1T-HfS₂, Hf-site Li, 1 in 9 by r²SCAN (remark: doubtful: the moment doesn't fit the electron count, so bands are partly filled on this k-mesh) => total spin magnetic moment of the cell 1.888 μ_B, largest local magnetic moment (spin contribution) 0.200 μ_B
davemaoite (CaSiO₃) (#221), Ca-site Pd, 12.5% Pd by r²SCAN => total spin magnetic moment of the cell 2 μ_B, largest local magnetic moment (spin contribution) 1.340 μ_B
BaNb2O6 (C2/m), neutral Cu interstitial, 27-atom cell by r²SCAN => total spin magnetic moment of the cell 1 μ_B, largest local magnetic moment (spin contribution) 0.263 μ_B
cubic AlCoMn₂ (#216), Mn-site Zn (next to 4 Co and 4 Mn), 1 in 16 by r²SCAN => total spin magnetic moment of the cell 59 μ_B, largest local magnetic moment (spin contribution) 3.600 μ_B
tetragonal UCaLiF₈ (#82), neutral He in an interstitial position, 33-atom cell by N12 => total spin magnetic moment of the cell 3 μ_B, largest local magnetic moment (spin contribution) 1.017 μ_B
hexagonal Mo₃Ni₂O₈ (#186), Ni-site Li (6-fold site), 1 in 4 by TASK => total spin magnetic moment of the cell 7.004 μ_B
trigonal Nb₂SrBa₃O₉ (#164), O-site As (6-fold site), 1 in 18 by r²SCAN (remark: doubtful) => total spin magnetic moment of the cell 0.125 μ_B, largest local magnetic moment (spin contribution) 0.057 μ_B
monoclinic Na₂TeO₃ (#14), O-site P (site 3 of 3), 1 in 24 by GGA-PBEsol => total spin magnetic moment of the cell 1 μ_B, largest local magnetic moment (spin contribution) 0.314 μ_B
tetragonal BiCu₂AgF₈ (#97), neutral native Ag interstitial, 24-atom cell by r²SCAN+D3(BJ) => total spin magnetic moment of the cell 3 μ_B, largest local magnetic moment (spin contribution) 0.605 μ_B
cubic VCsCl₆ (#216), vanadium-site Ge, 1 in 4 by PBEsol+U => total spin magnetic moment of the cell 0.904 μ_B, largest local magnetic moment (spin contribution) 0.101 μ_B
rhombohedral ordered Ga₀.₃₇₅Al₀.₆₂₅P₀.₅As₀.₅ (#160), neutral P vacancy (site 3 of 4), 48-atom cell by HSE (remark: doubtful) => total spin magnetic moment of the cell 0.500 μ_B, largest local magnetic moment (spin contribution) 0.068 μ_B
monoclinic MnSe₂O₅ (#15), neutral Mn vacancy, 32-atom cell by GGA-PBEsol => total spin magnetic moment of the cell 13 μ_B, largest local magnetic moment (spin contribution) 4.100 μ_B
orthorhombic ordered GaAs₀.₇₅Sb₀.₂₅ (#25), neutral Ga vacancy (next to 4 As), 32-atom cell by GGA-PBEsol (remark: doubtful) => total spin magnetic moment of the cell 0.931 μ_B, largest local magnetic moment (spin contribution) 0.061 μ_B
orthorhombic ordered YSc₀.₅In₀.₅N₂ (#25), In-site Cd, 1 in 4 by OFR2 (remark: doubtful: the moment doesn't fit the electron count, so bands are partly filled on this k-mesh) => total spin magnetic moment of the cell 0.610 μ_B, largest local magnetic moment (spin contribution) 0.079 μ_B
In7AlPAs7 (Pmm2), neutral In-on-As antisite (site 7 of 7), 32-atom cell by vdW-DF2 (remark: doubtful) => total spin magnetic moment of the cell 0.373 μ_B, largest local magnetic moment (spin contribution) 0.055 μ_B
trigonal Sr₃Ga₃Ge₂TaO₁₄ (#150), Ge-site Fe, 1 in 4 by r²SCAN => total spin magnetic moment of the cell 4 μ_B, largest local magnetic moment (spin contribution) 2.985 μ_B
rhombohedral TlYNa₂Br₆ (#146), Tl-site Co, 1 in 4 by r²SCAN => total spin magnetic moment of the cell 2 μ_B, largest local magnetic moment (spin contribution) 1.937 μ_B
triclinic H₂CuFe₂As₂O₁₀ (#2), As-site P, 1 in 4 by r²SCAN (remark: not the ground state) => total spin magnetic moment of the cell 22 μ_B, largest local magnetic moment (spin contribution) 4.044 μ_B
trigonal SnTiZrS₆ (#156), Ti-site Ta, 1 in 4 by DFT-LDA (remark: doubtful) => total spin magnetic moment of the cell 0.260 μ_B, largest local magnetic moment (spin contribution) 0.057 μ_B
rhombohedral AlInCd₃O₆ (#160), neutral Cd vacancy (site 3 of 3), 33-atom cell by r²SCAN+rVV10 => total spin magnetic moment of the cell 2 μ_B, largest local magnetic moment (spin contribution) 0.446 μ_B
AlScO₃ perovskite, O-site C (site 1 of 2), 4.17% C by GGA-PBEsol => total spin magnetic moment of the cell 2 μ_B, largest local magnetic moment (spin contribution) 0.981 μ_B
cubic AlPtHfLi (#216), Al-site Zn, 1 in 8 by GGA-PBEsol (remark: doubtful) => total spin magnetic moment of the cell 0.443 μ_B, largest local magnetic moment (spin contribution) 0.030 μ_B
BaZrWN4 (P21/m), neutral N vacancy (site 2 of 3), 28-atom cell by r²SCAN => total spin magnetic moment of the cell 1 μ_B, largest local magnetic moment (spin contribution) 0.132 μ_B
AlGdO₃ perovskite, Gd-site Dy, 25% Dy by AM05+U+SOC (remark: doubtful) => total spin magnetic moment of the cell 25.78 μ_B, largest local magnetic moment (spin contribution) 6.824 μ_B, highest atom-resolved orbital moment mL in absolute value 3.322 μ_B
orthorhombic CrF₅ (#57), Cr-site Ta, 1 in 4 by EV93 => total spin magnetic moment of the cell 3.001 μ_B, largest local magnetic moment (spin contribution) 0.969 μ_B
AA-stacked graphite (C), neutral H in an interstitial position, 72-atom cell by SCC-DFTB+LJ (tight binding) => total spin magnetic moment of the cell 1 μ_B, largest local magnetic moment (spin contribution) 0.895 μ_B
triclinic CrInBF₆ (#1), F-site O (site 4 of 6), 16.7% O by r²SCAN+rVV10 => total spin magnetic moment of the cell 3 μ_B, largest local magnetic moment (spin contribution) 2.643 μ_B
monoclinic HCrO₂ (#9), neutral native H interstitial, 32-atom cell by DD-r²SCANH (remark: doubtful) => total spin magnetic moment of the cell 0.500 μ_B, largest local magnetic moment (spin contribution) 3.339 μ_B
2H-GaAs, Ga-site Ta, 1 in 24 by r²SCAN+D3(BJ)-ATM => total spin magnetic moment of the cell 2 μ_B, largest local magnetic moment (spin contribution) 1.049 μ_B
cubic PtSrBa (#216), Pt-site Au, 1 in 8 by HSE12 (remark: doubtful) => total spin magnetic moment of the cell 3 μ_B
monoclinic RbCsTe₃ (#9), Te-site As (5-fold site), 1 in 18 by AK13 => total spin magnetic moment of the cell 1 μ_B, largest local magnetic moment (spin contribution) 0.322 μ_B
monoclinic Al₃Ga₃ScN₇ (#8), Al-site Zn (site 2 of 3), 1 in 9 by DFT-LDA => total spin magnetic moment of the cell 0.951 μ_B, largest local magnetic moment (spin contribution) 0.174 μ_B